Computed values

| crystal | space group | system | method | remark | ¹⁴N principal hyperfine coupling constant (smallest in magnitude) [MHz] | ¹⁴N A-tensor eigenvalue of intermediate magnitude [MHz] | largest-magnitude principal value of the ¹⁴N hyperfine tensor [MHz] | core-polarization correction to the ¹⁴N Fermi-contact hyperfine coupling [MHz] |
|---|---|---|---|---|---|---|---|---|
| wurtzite AlN | P63mc | B on Al's site next to interstitial N, charge +2, spin 1/2, about Cs symmetry, nucleus: N with 1 N at 1.40 Å and 3 Al at 1.90 to 2.09 Å, 1.4 Å from the atom with the most spin | HSE | - | -5.85 | -6.38 | 18.1 | -6.82 |
| wurtzite GaN | P63mc | Au on Ga's site, charge 0, spin 1, about Cs symmetry, nucleus: N with 3 Ga at 1.88 to 1.93 Å and 1 Au at 2.12 Å, 2.12 Å from the atom with the most spin, mean of 2 alike | HSE | the ground state is unsure | -0.50 | 1.87 | 10.5 | -4.21 |
| 4H-SiC | - | substitutional N impurity at the C site neighboring a substitutional Mg impurity at the Si site, 4H polytype, charge 0, spin 1/2, on the hexagonal site of C and the quasi-cubic site of Si, about C1 symmetry, nucleus: N with 3 Si at 1.82 to 1.83 Å and 1 Mg at 2.07 Å, part of the defect, 3.48 Å from the atom with the most spin | HSE | - | -0.58 | -0.59 | 1.12 | -0.46 |
| β-Si3N4 | P63/m | Cd on Si's site, charge 0, spin 1, about Cs symmetry, nucleus: N with 2 Si at 1.73 Å and 1 Cd at 2.10 Å, with the most spin | HSE | - | -4.76 | -5.28 | 49.0 | -18.0 |
| BN | F-43m | Si on B's site next to a vacancy of N, charge 0, spin 1, about C3v symmetry, nucleus: N with 4 B at 1.56 to 1.58 Å, 3.39 Å from the atom with the most spin, mean of 3 alike | HSE | - | -0.11 | -1.19 | -1.31 | -0.05 |
| Si₂N₂O | Cmc2₁, #36 | substitutional B impurity at the Si site neighboring a substitutional B impurity at the Si site, charge -1, spin 1/2, about C1 symmetry, nucleus: N with 2 B at 1.68 to 1.69 Å and 1 Si at 1.79 Å, with the most spin | HSE | - | -5.64 | -5.80 | 116 | -40.9 |
| sapphire (Al₂O₃) | - | Cu in an interstitial position neighboring a substitutional N impurity at the O site, charge +1, spin 1/2, about C1 symmetry, nucleus: N with 4 Al at 1.88 to 2.00 Å and 1 Cu at 1.90 Å, part of the defect, 1.9 Å from the atom with the most spin | HSE | - | 4.30 | 4.37 | 31.6 | -8.33 |